DFT results

The (010) surface of SnSi3CGe3 (space group Cm) (11.4 Å film) was studied in PET-OMAD-S (machine-learned potential), where its specific surface energy equals 1.07 J m⁻².

The (100) surface of ZrO2 (space group P42/nmc) (12.7 Å film) was studied in revTPSS (remark: doubtful: it includes the strain energy of another functional's geometry), where its specific surface energy equals 1.34 J m⁻². Measurements on ZrO2 (tetragonal, P42/nmc) find a mean surface energy of 0.9 J/m² (nanostructure, surface enthalpy, nanocrystalline samples, area from XRD crystallite size, oxide melt solution calorimetry).

Within PET-MAD-S 1.6 (machine-learned potential), HfZr₂S₆ (10-10) (space group P-3m1, #164) (8.1 Å thick film) is found to have a specific surface energy of 0.20 J m⁻².

W₃Ge₂Si₄ (100) (space group C2/m, #12) (17.9 Å thick film) was studied in r²SCAN+SOC (remark: doubtful: it includes the strain energy of another functional's geometry), where its specific surface energy equals 2.46 J m⁻².

The (111) surface of PdRu3 (space group Pm-3m) (17.5 Å film) was studied in PBEsol, where its specific surface energy equals 2.40 J m⁻².

ferroelectric lithium tantalate (11-20) (space group R3c, #161) (10.3 Å thick film) was studied in PW91 (remark: doubtful: it includes the strain energy of another functional's geometry), where its specific surface energy equals 1.14 J m⁻².

potassium chloride (110) (8.8 Å thick film) was studied in LDA, where its specific surface energy equals 0.39 J m⁻². As measured, KCl (Fm-3m) has a surface energy of 0.11 J/m² (298 K).

Within PET-OMat-S (machine-learned potential), Ta₂V₃Si (10-10) (space group P6₃/mmc, #194) (4.2 Å thick film) is found to have a specific surface energy of 2.69 J m⁻².